Calculated properties

CdAuCsSe₂ (C2/m, No. 12), point defect V_Se⁰, relative to the pure elements, supercell of 30 atoms | HSE06 (remark: doubtful: it includes the strain energy of another functional's geometry) | defect formation energy: 1.94 eV
SnPdSc (P6̄2c, No. 190), point defect Ni_Pd (10-fold site), sublattice concentration 1/12 | r²SCAN+rVV10 | substitution energy: 0.82 eV
PtCu₄Ca₂Ge₃ (C222, No. 21), point defect Si_Ge (4-fold site), sublattice concentration 1/9 | BEEF-vdW | density of states within about 0.4 eV of the Fermi level: 0.417 states/eV per atom
GaIn₅P₅As (Pmm2, No. 25) | DD-RSH-CAM | calculated widest gap near the Fermi level: 1.077 eV | calculated gap between filled and empty levels: 1.077 eV
Zn₂Pd₉W (P4/mmm, No. 123), point defect Pt_Pd (site 2 of 4), sublattice concentration 1/36 | HSE06 | substitution energy: 0.00 eV
NiMoNb₄ (P4/mmm, No. 123) | SOGGA | volume: 15.8 Å³ per atom
InAsS₃, point defect Si_As in a sheet, sublattice concentration 1/4 | r2SCAN | lattice constant a: 3.674 Å | lattice constant b: 6.331 Å | height between the outermost atoms: 6.289 Å | mean distance from the doped site to its 3 nearest neighbours: 2.288 Å | change in area per atom: -1.106 %
MgAl2Se4 (R-3m), sheet, 1 layer | r²SCAN+D3(BJ) | electron affinity: 3.20 eV
Ir3Ge (I4/mcm) | TM (remark: doubtful: it includes the strain energy of another functional's geometry) | energy of formation: -0.15 eV per atom
MoWV₆ (Amm2, No. 38), point defect Fe_Mo, sublattice concentration 1/4 | HSE03 | density of states within about 0.4 eV of the Fermi level: 0.941 states/eV per atom
(110) Ba₂NaO₆I surface (Fm3̄m, No. 225), slab thickness = 5.9 Å | PBEsol | ionization potential: 5.49 eV
ZnMg₂CaN (P4/mmm, No. 123) | PBEsol (remark: doubtful: the cell and its end members may not have kept one structure) | energy of mixing from Ca3ZnN and Mg3ZnN in the Pm-3m structure: 23.46 meV/atom